| formula | space group | system | method | density of states N(E) averaged over approximately E_F ± 0.4 eV [states/eV per atom] |
|---|---|---|---|---|
| hexagonal Sn1 Ti2 | P6_3/mmc | - | PBEsol | 0.911 |
| tetragonal yttrium disilicide | - | Re dopant on a Si site (Re_Si), 1/20 substitution | HSE06 | 0.365 |